Simulation summary

crystal & space group & system & method & remark & defect formation enthalpy with the Fermi energy at midgap [eV] \\
\hline
CdSbS2Cl & Pnma & Cl vacancy, in the growth that favours it most & r2SCAN with HSE06 band edges & further charges may be stable & 0.55 \\